With r²SCAN, we obtain for BaBiO5N (Cm) a hole mass (at 2° from c) of 2.1 m_e, a hole mass (at 2° from the normal to the bc plane) of 2.5 m_e and a hole mass (along b) of 3.7 m_e.
With r²SCAN, we obtain for Zn2CdCs2O4 (C2/m) a hole mass (along b) of 0.92 m_e, a hole mass (at 2° from c) of 14 m_e and a hole mass (at 2° from the normal to the bc plane) of 44 m_e.